Task: estimate the PBE result for Ti2Cd in I4/mmm.
Answer: electronic DOS in a window of about ±0.2 eV centered on the Fermi energy 0.659 states/eV per atom

Q: What does PBE give for Cu2NF in P-4m2?
A: The electronic DOS in a window of about ±0.2 eV centered on the Fermi energy is 0.337 states/eV per atom and the average Fermi velocity is 3.414 10⁵ m/s.

Q: What does LDA give for ordered Ta2.5Nb0.5Sb in P-4m2 (+2% (001) biaxial strain, out-of-plane dimension fixed)?
A: The electronic DOS in a window of about ±0.2 eV centered on the Fermi energy is 0.423 states/eV per atom.

Q: What does PBEsol give for Ge7C in P3m1 ((0001) biaxial strain, ε = -1.6%) (remark: doubtful: the k-mesh, or the interpolation on it, may be too coarse)?
A: The electronic DOS in a window of about ±0.2 eV centered on the Fermi energy is 0.122 states/eV per atom.

Task: estimate the PW91 result for Co4HfZrSi4 in Cmmm ([010], [100] shear strain component = +1.8%).
Answer: electronic DOS in a window of about ±0.2 eV centered on the Fermi energy 0.497 states/eV per atom

Task: estimate the PBEsol result for Sc4TiN4P in Cm.
Answer: electronic DOS in a window of about ±0.2 eV centered on the Fermi energy 0.203 states/eV per atom

Q: What does revPBE give for CsCl-type PtMn (remark: not the ground state)?
A: The electronic DOS in a window of about ±0.2 eV centered on the Fermi energy is 0.529 states/eV per atom, the average Fermi velocity is 6.358 10⁵ m/s, the spin polarisation near the Fermi level is -38.84 % and the maximum spin magnetic moment on a single atom is 4.041 μB.
In experiments on PtMn (tetragonal, P4/mmm), the ordered moment is 4.3 μB (for Mn, 290 K).

Task: estimate the PW91 result for MgLa2BiO6 in R-3.
Answer: electronic DOS in a window of about ±0.2 eV centered on the Fermi energy 0.444 states/eV per atom